Calculated properties

Formula; Symmetry; Case; Method; Remark; Result
LaNi2Pb; Pmma, #51; -; PET-OMat-S (machine-learned potential); -; "shear modulus (Hill average) 21.64 GPa; Young's modulus (Hill average) 58.72 GPa; highest zone-centre vibration of the computed cell 233.1 cm⁻¹; Poisson's ratio (Hill average) 0.357; longitudinal speed of sound in a polycrystal 3.220 km/s; transverse speed of sound in a polycrystal 1.520 km/s"
tetragonal Cr2B; -; -; BLYP; -; density of states within about 0.4 eV of the Fermi level 0.825 states/eV per atom
ordered YSn0.5Ge0.5; Amm2, #38; SL with (m, n) = (1, 1); vdW-DF-C09; doubtful: it includes the strain energy of another functional's geometry; formation energy -0.90 eV/atom
HfZrTi2N4; P2/m; -; PET-MAD-S 1.6 (machine-learned potential); -; volume 10.7 Å³/atom
NaAgCdSe2; P3m1, #156; -; WC; -; volume 23.5 Å³/atom
Hf2Fe3As2; R3m, #160; -; MS2; doubtful: it includes the strain energy of another functional's geometry; formation energy -0.42 eV/atom
ordered Mo0.5W0.5Pt2; Pmmn, #59; SL with (m, n) = (2, 2); WC; -; density of states within about 0.4 eV of the Fermi level 0.560 states/eV per atom
ZrSnSi2O8; I-4, #82; SL with (m, n) = (1, 1); MGGAC; -; mean electron effective mass 0.55 m_e
Hf3Nb3Si2; R32; 1 + 1 superlattice; DFT-r2SCAN; -; formation energy -0.30 eV/atom
La2Rh4Si4ON; P4/mmm, #123; SL with (m, n) = (1, 1); DFT-r2SCAN; -; "density 7.221 g/cm³; mean distance to the nearest neighbour 2.120 Å; lattice constant a 4.049 Å; lattice constant c 11.67 Å; mean distance from N to its 2 nearest neighbours 1.725 Å"
Nb2Ir3Ru3; P-3m1, #164; SL with (m, n) = (2, 2); DFT-PBEsol; -; formation energy -0.37 eV/atom
HfCoB3; Cmcm; -; DFT-HSE06; -; calculated band gap 0.00 eV
ScAlTe3; Pmm2, #25; SL with (m, n) = (2, 2); DFT-PBEsol; -; formation energy -0.58 eV/atom
U2SbAsSe2; P-4m2, #115; SL with (m, n) = (1, 1); DFT-HSE06; doubtful: it includes the strain energy of another functional's geometry; formation energy -1.38 eV/atom
In2AlGaSe6; R3m; 1 + 1 superlattice; DFT (LDA); -; hole mass (harmonic mean over directions) 0.620 m_e
Cr2Co2AlGa; Aem2; 2 + 2 superlattice; DFT-PBEsol; -; volume 11.5 Å³/atom
ZnSnO3; -; ultrathin sheet, bilayer, 0° twist, O over deeper-lying O; r2SCAN+rVV10; -; calculated band gap 0.00 eV
Ni4CuAu; P-3m1, #164; SL with (m, n) = (1, 1); DFT-PBEsol; -; volume 11.9 Å³/atom
RbKCu2C4; P-4m2, #115; SL with (m, n) = (1, 1); DFT-PBEsol; -; calculated band gap 1.77 eV
BaSrSe4Te2; P21, #4; SL with (m, n) = (2, 2); DFT-HSE06; -; calculated band gap 1.83 eV
CdZn2BiSb; P3m1, #156; SL with (m, n) = (3, 3); DFT-HSE06; -; density of states within about 0.4 eV of the Fermi level 0.224 states/eV per atom
delafossite AgAlO2; R-3m, #166; -; DFT-HSE06; -; mean electron effective mass 0.51 m_e
V2Ru2CoNiPt2; Pmmm, #47; SL with (m, n) = (2, 2); DFT-PBEsol; -; formation energy -0.32 eV/atom
ZrVTe4; P-3m1, #164; SL with (m, n) = (1, 1); BEEF-vdW; -; formation energy -0.56 eV/atom